Simulation summary

compound  symmetry  method  K_0 [GPa]
PbCdSn2Te4  C2/m, no. 12  PBEsol  48
V3C  Pnma, no. 62  SevenNet-0 (machine-learned potential)  237
PtCo3  Fmmm, no. 69  EAM (force field)  195
BaMgCu2Si2  P-3m1, no. 164  PET-OMAD-S (machine-learned potential)  66